Simulation summary

r2SCAN+rVV10 gives (Zn, Hf)-codoped w-AlN with Zn on 8.33% and Hf on 8.33% of cation sites ((0001) film at 0% biaxial strain, one quasi-random Al40Zn4Hf4N48 cell, uniform polarization reversal through the layered hexagonal structure) (remark: this method missed its lab check; real films switch at far lower fields) a theoretical intrinsic coercivity from the steepest slope of the polarization-reversal path, forward of 31.1 MV/cm and an intrinsic coercive field from max. dE/dP along the path, backward switching of 31.1 MV/cm.
DFT (LDA) predicts that wurtzite AlN co-doped with 4.17% C and 4.17% O on the anion sublattice (stress-free, Al48C2N44O2 cell, uniform polarization reversal through the layered hexagonal structure) (remark: the same calculation in r2SCAN+rVV10 missed its lab check; real films switch at far lower fields) has a theoretical intrinsic coercivity from the steepest slope of the polarization-reversal path, forward of 24.4 MV/cm and an intrinsic coercive field from max. dE/dP along the path, backward switching of 24.4 MV/cm.
DFT (r2SCAN) gives polar orthorhombic (Pca21) Hf0.5Zr0.5O2 with N on 3.12% of the anion sites and compensating vacancies on 1.56% of the O sites ((001) film at -2% biaxial strain, one quasi-random Hf16Zr16O61N2 cell, uniform polarization reversal with the polar and spacer layers swapping roles) (remark: the same calculation in r2SCAN+rVV10 missed its lab check; real films switch at far lower fields) a theoretical intrinsic coercivity from the steepest slope of the polarization-reversal path, forward of 12.3 MV/cm and an intrinsic coercive field from max. dE/dP along the path, backward switching of 8.7 MV/cm.
DFT (r2SCAN) predicts that wurtzite GaN with Mg on 8.33% of the cation sites and Hf on 8.33% of the cation sites ((0001) film at +2% biaxial strain, one quasi-random Ga40Mg4Hf4N48 cell, uniform polarization reversal through the layered hexagonal structure) (remark: the same calculation in r2SCAN+rVV10 missed its lab check; real films switch at far lower fields) has a theoretical intrinsic coercivity from the steepest slope of the polarization-reversal path, forward of 28.6 MV/cm and an intrinsic coercive field from max. dE/dP along the path, backward switching of 28.2 MV/cm.
DFT (r2SCAN) predicts that polar orthorhombic (Pca21) Hf₀.₅Zr₀.₅O₂ with Ba on 3.12% of the cation sites and compensating vacancies on 1.56% of the O sites ((001) film at -1% biaxial strain, one quasi-random Zr16Hf15BaO63 cell, uniform polarization reversal with oxygen crossing the cation planes, through Pbcm) (remark: the same calculation in r2SCAN+rVV10 missed its lab check; real films switch at far lower fields) has a theoretical intrinsic coercivity from the steepest slope of the polarization-reversal path, forward of 17.6 MV/cm and an intrinsic coercive field from max. dE/dP along the path, backward switching of 19.2 MV/cm.
DFT (PBEsol) predicts that ZrO₂ (orthorhombic, Pca21, polar) with 1.56% of the anions replaced by N and 1.56% by H (stress-free, Zr32O62NH cell, uniform polarization reversal with oxygen crossing the cation planes, through Pbcm) (remark: the same calculation in r2SCAN+rVV10 missed its lab check; real films switch at far lower fields) has a theoretical intrinsic coercivity from the steepest slope of the polarization-reversal path, forward of 14.6 MV/cm and an intrinsic coercive field from max. dE/dP along the path, backward switching of 14.7 MV/cm.
r2SCAN+rVV10 gives (Be, Ti)-codoped w-AlN with Be on 16.7% and Ti on 16.7% of cation sites (stress-free, one quasi-random Al32Be8Ti8N48 cell, uniform polarization reversal through the layered hexagonal structure) (remark: this method missed its lab check; real films switch at far lower fields) a theoretical intrinsic coercivity from the steepest slope of the polarization-reversal path, forward of 16.6 MV/cm and an intrinsic coercive field from max. dE/dP along the path, backward switching of 16.5 MV/cm.
DFT (LDA) gives polar orthorhombic (Pca21) HfO2 with Gd on 6.25% of the cation sites and compensating vacancies on 1.56% of the O sites ((111) film at -2% biaxial strain, one quasi-random Hf30Gd2O63 cell, uniform polarization reversal with the polar and spacer layers swapping roles) (remark: the same calculation in r2SCAN+rVV10 missed its lab check; real films switch at far lower fields) a theoretical intrinsic coercivity from the steepest slope of the polarization-reversal path, forward of 7.7 MV/cm and an intrinsic coercive field from max. dE/dP along the path, backward switching of 9.0 MV/cm.
DFT (PBEsol) gives Pca2₁ Hf₀.₅Zr₀.₅O₂ with 3.12% Y on cation sites and 1.56% H on anion sites (stress-free, one quasi-random Zr16Hf15YO63H cell, uniform polarization reversal with oxygen crossing the cation planes, through Pbcm) (remark: the same calculation in r2SCAN+rVV10 missed its lab check; real films switch at far lower fields) a theoretical intrinsic coercivity from the steepest slope of the polarization-reversal path, forward of 16.8 MV/cm and an intrinsic coercive field from max. dE/dP along the path, backward switching of 16.3 MV/cm.
DFT (PBEsol) gives wz-Al₀.₆₇Sc₀.₃₃N alloyed with As at an anion fraction of 2.08% (stress-free, one quasi-random Al32Sc16N47As cell, uniform polarization reversal through the layered hexagonal structure) (remark: the same calculation in r2SCAN+rVV10 missed its lab check; real films switch at far lower fields) a theoretical intrinsic coercivity from the steepest slope of the polarization-reversal path, forward of 11.5 MV/cm and an intrinsic coercive field from max. dE/dP along the path, backward switching of 10.9 MV/cm.
DFT (LDA) gives wurtzite Al0.67Sc0.33N with Y on 16.7% of the cation sites ((0001) film at -2% biaxial strain, one quasi-random Al24Sc16Y8N48 cell, uniform polarization reversal through the layered hexagonal structure) (remark: the same calculation in r2SCAN+rVV10 missed its lab check; real films switch at far lower fields) a theoretical intrinsic coercivity from the steepest slope of the polarization-reversal path, forward of 31.6 MV/cm and an intrinsic coercive field from max. dE/dP along the path, backward switching of 31.0 MV/cm.
r2SCAN+rVV10 gives polar o-Hf₀.₅Zr₀.₅O₂ co-doped on the cation sublattice with Al (12.5%) and W (6.25%) (stress-free, one quasi-random Hf13Zr13Al4W2O64 cell, uniform polarization reversal with the polar and spacer layers swapping roles) (remark: this method missed its lab check; another path to the same state is lower; real films switch at far lower fields) a theoretical intrinsic coercivity from the steepest slope of the polarization-reversal path, forward of 4.2 MV/cm and an intrinsic coercive field from max. dE/dP along the path, backward switching of 7.9 MV/cm.
DFT (r2SCAN) gives polar orthorhombic (Pca21) HfO₂ with Ce on 12.5% of the cation sites ((111) film at 0% biaxial strain, one quasi-random Hf28Ce4O64 cell, uniform polarization reversal through the tetragonal structure) (remark: the same calculation in r2SCAN+rVV10 missed its lab check; real films switch at far lower fields) a theoretical intrinsic coercivity from the steepest slope of the polarization-reversal path, forward of 14.8 MV/cm and an intrinsic coercive field from max. dE/dP along the path, backward switching of 14.0 MV/cm.
DFT (LDA) gives polar o-ZrO₂ co-doped on the cation sublattice with Y (6.25%) and V (6.25%) (stress-free, one quasi-random Zr28Y2V2O64 cell, uniform polarization reversal through the tetragonal structure) (remark: the same calculation in r2SCAN+rVV10 missed its lab check; probably an upper bound; real films switch at far lower fields) a theoretical intrinsic coercivity from the steepest slope of the polarization-reversal path, forward of 12.2 MV/cm and an intrinsic coercive field from max. dE/dP along the path, backward switching of 11.7 MV/cm.
DFT (LDA) gives polar orthorhombic (Pca21) ZrO₂ with Be on 3.12% of the cation sites and compensating vacancies on 1.56% of the O sites ((001) film at -2% biaxial strain, one quasi-random Zr31BeO63 cell, uniform polarization reversal with oxygen crossing the cation planes, through Pbcm) (remark: the same calculation in r2SCAN+rVV10 missed its lab check; real films switch at far lower fields) a theoretical intrinsic coercivity from the steepest slope of the polarization-reversal path, forward of 20.0 MV/cm and an intrinsic coercive field from max. dE/dP along the path, backward switching of 15.7 MV/cm.
DFT (LDA) gives polar orthorhombic (Pca21) ZrO₂ with Nd on 6.25% of the cation sites and compensating vacancies on 1.56% of the O sites ((111) film at 0% biaxial strain, one quasi-random Zr30Nd2O63 cell, uniform polarization reversal through the tetragonal structure) (remark: the same calculation in r2SCAN+rVV10 missed its lab check; real films switch at far lower fields) a theoretical intrinsic coercivity from the steepest slope of the polarization-reversal path, forward of 9.8 MV/cm and an intrinsic coercive field from max. dE/dP along the path, backward switching of 12.0 MV/cm.